First-principles data

compound & case & functional & remark & result \\
\hline
Ge(100) 2×1 with both atoms of every dimer bearing one H & etch step I(g) → I (on its neighbour Ge), with the surface's Ge-Ge (the named bond) parted, and Ge-H formed (the first reaction of I• near the Ge-Ge dimer bond of (*Ge)2(*GeH)GeI), 1.28 nm² cell & r²SCAN+rVV10 & not checked against measurements; its electronic state is in doubt; without the halogen atom's spin-orbit coupling & reaction energy relative to the separated reactants -1.16 eV \\
Rh(CH$_{2}$CHCH$_{2}$) + O → Rh(CH$_{2}$CHCH) + OH reaction with all species adsorbed on Rh(100) & - & rev-vdW-DF2 & this method puts whole depositions too far uphill & reaction energy with each species adsorbed separately -0.14 eV \\
Al(CH$_{3}$)$_{3}$* dissociation to Al(CH$_{3}$)$_{2}$* + CH$_{3}$* on Rh-precovered RhAl(110) (Al/Rh termination, 15.8 Rh adatoms nm⁻²) & 1.01 nm² cell & optB88-vdW//rev-vdW-DF2 & this method puts whole depositions too far uphill; a bond is so stretched that an adsorbate may be little more than its pieces; an adsorbed state may be short-lived; it may split as it lands & reaction energy with each species adsorbed separately 0.02 eV \\
a-Nb$_{2}$O$_{5}$ & reaction Nb-O + HCl → Nb-Cl + H-O of one molecule with one Nb-O bond, at one 2.09 Å bond picked for a low transition state, with the attacked Nb bonded to 5 O, and the leaving O to 2 Nb at an angle of 127° to the bond & r²SCAN on r²SCAN+rVV10 geometries & the same calculation in r2SCAN+rVV10 missed its lab check on reaction energies; a learned potential made the glass; other bonds change too; the search is unsure in glasses with a metal; the molecule falls apart with no barrier; the attacked bond doesn't fully break & energy of reaction from the separated gas molecule and glass, negative when energetically favored -0.85 eV \\
the reaction NH2* → NH* + H* on Ir(100) & - & rev-vdW-DF2 & not checked against measurements & reaction energy with each species adsorbed separately 0.17 eV \\
reaction Ru(tmm)(CO)* → Ru(CO)* + tmm* on Al/Ru-terminated RuAl(110) & tmm: trimethylenemethane & rev-vdW-DF2 & this method puts whole depositions too far uphill & reaction energy with each species adsorbed separately 0.67 eV \\
the reaction CH3I* → CH3* + I* on Al-terminated Ni2Al3(10-11) & - & rev-vdW-DF2 & not checked against measurements & reaction energy with each species adsorbed separately -2.38 eV \\
α-cristobalite SiO$_{2}$(101) with a single-silanol density of 4.9 nm⁻² & reaction O-SiH2I* + H2O2 → O-SiHI(OH)* + H2O (oxidant's insertion; following O-H* + SiH2I2 → O-SiH2I* + HI; the grafted Si is bonded to one O of the surface), 1.63 nm² cell & HSE06-D3(BJ)//r²SCAN+rVV10 & not checked against measurements; other bonds change too & reaction energy from separated reactants to separated products -4.95 eV; energy of the adsorbed products relative to the separated reactants, prior to desorption -5.65 eV; E$_{des}$ of the gas-phase product 0.70 eV \\
β-Si3N4(0001) with 6.0 F and 6.0 NH per nm² & etch step (*N)2SiF2 + Cl(g) → (*N)SiClF2 + *N• (Cl• breaking the Si-N back bond, from the Si side; once the site has reacted with 1 HF; the site also has a dative bond to *NH2), 1.50 nm² cell & rev-vdW-DF2//r²SCAN+rVV10 & not checked against measurements; other bonds change too; without the halogen atom's spin-orbit coupling & reaction energy relative to the separated reactants -0.83 eV; product energy relative to the isolated reactants, at the most favourable site found -0.85 eV \\
reaction H2* + Cl* → HCl* + H* on Si-terminated MnP-type RhSi(011) (axes b < a < c) precovered with 8.8 Cl per nm² & 1.58 nm² cell & RPBE//rev-vdW-DF2 & not checked against measurements & reaction energy with each species adsorbed separately -0.06 eV \\
reaction Hf(CH3O)(MeCp)2(CH3)* + H* → Hf(CH3O)(MeCp)2* + CH4* on Hf/N-terminated HfN(100) & - & RPBE//rev-vdW-DF2 & this method puts whole depositions too far uphill & reaction energy with each species adsorbed separately 0.01 eV \\
hydroxylated monoclinic HfO$_{2}$($\bar{1}$11) with 2.3 terminal and 2.3 bridging OH/nm² & reaction O-Hf(NMe2)3* + OH → O-Hf(NMe2)2(OH)* + NMe2 (ligand's substitution by a radical; following O-H* + Hf(NMe2)4 → O-Hf(NMe2)3* + HNMe2; the grafted Hf is bonded to two O of the surface), 1.31 nm² cell & rev-vdW-DF2//r²SCAN+rVV10 & not checked against measurements & reaction energy from separated reactants to separated products -1.94 eV \\